{"compound": "dihafnium sulfide", "space_group": "P6_3/mmc", "system": "Ir_{Hf}, 1 in every 16 substituted", "method": "r²SCAN+rVV10", "density of states within about 0.4 eV of the Fermi energy [states/eV per atom]": 0.406}